Simulation summary

At the PET-MAD-S 1.6 (machine-learned potential) level, TiNbCo₄ (No. 216) (ε_biax = +3% in the (110) plane) shows an average volume per atom of 12.6 Å3/atom.
According to r2SCAN, Mg4HfTiO8 (P2221) has an average volume per atom of 11.1 Å3/atom.
According to CHGNet 0.3.0 (machine-learned potential), NiVAs₂ (No. 31) (uniaxial [100] strain of +1.6%) (remark: doubtful: it relaxed to a cell whose proportions differ from the given one's by over 8%) has an average volume per atom of 15.1 Å3/atom.
According to PET-OMat-S (machine-learned potential), Ga₂PCl (No. 166) has an average volume per atom of 20.5 Å3/atom.